Computed values

crystal	symmetry	system	method	volume per atom [Å³ per atom]
In$_{5}$GaTe$_{8}$	I$\bar{4}$	pressure: 1 GPa	DFT-PBEsol	30.1